Relaxed structures from a DFT study of a free-standing (0001) film of 2 cation layers cut from wurtzite (P63mc) AlN; bare, faces named by its polarization as cut

They can include metastable forms, forms that only their symmetry keeps from distorting, and reference structures, such as a clean host or a free molecule. Many lattices were held, and may come from another functional. Learned potentials proposed many of the starting structures, and made any amorphous part.

A film (2 Al and 2 N atoms), relaxed in r2SCAN+rVV10:
4
Lattice="3.1017 0 0 1.5508 2.6861 0 0 0 16.3" pbc="T T F"
N 1.539 0.886 7.017
Al 3.089 1.782 7.13
Al 1.539 0.886 9.171
N 3.09 1.782 9.283
